Simulation summary

Task: estimate the PBEsol result for L21 FeCo2Ge(110) surface (t_film = 4.0 Å).
Answer: DOS spin polarization near E_F -43.45 % and maximum local spin moment 2.811 Bohr magnetons